compound  space group  functional  result
C15H14O2  P-1, no. 2  r²SCAN+rVV10  conduction-band effective mass 7.00 m₀
Mg2PtNpO8  Cmmm  HSE06  calculated Eg (direct) 1.00 eV